[HISS] single N-for-O substitution in amorphous-phase InGaZnO4, at an O site originally bonded to Ga at 1.88 Å, Zn at 2.06 Å, Ga at 2.15 Å, In at 2.18 Å (remark: a learned potential made the glass; not checked against measurements, and a related check on crystals missed; a single hole may be bound too weakly; one site in one model; may include the glass's own relaxation; includes a lasting rearrangement of the glass): donor ionization energy (0/+) = 1.60 eV, (0/+) thermodynamic transition level above the valence band edge = 1.66 eV